Calculated properties

Compound, Space group, Case, Theory, Remark, Result
zinc-blende magnesium selenide, No. 216, -, MACE-MPA-0+D3(BJ) (machine-learned potential), -, volume per atom 26 Å³/atom
tetragonal Ca2Zn5Al2, No. 123, on the lattice of Ca2Ag5Al2, DFT-PBEsol, doubtful, DOS within ~0.2 eV of EF 0.410 states/eV per atom
ScAuP2Se6, P-31c, -, r²SCAN-L, -, theoretical electronic band gap 1.2 eV
orthorhombic tellurium disulfide, No. 19, -, HSE06+D3(BJ), -, volume per atom 25 Å³/atom